Simulation summary

| Compound | System | Functional | Remark | Energy of the heaped or upright form less the flat-lying form [eV] |
|---|---|---|---|---|
| a 2-atom Zn cluster on Si(111), with one CH3 on each top Si atom | unreacted with the surface | HSE06+D3(BJ)//r2SCAN+rVV10 | the same calculation in r2SCAN+rVV10 missed its lab check | 0.16 |
| 5-atom Mg cluster on α-SiO<sub>2</sub>(101) (cristobalite) with a surface F density of 4.9 nm⁻² | adsorbed without reacting with the surface | r2SCAN+rVV10 | this method missed its lab check; the flat form may be barely stable, or a saddle; the flat form isn't level | -0.72 |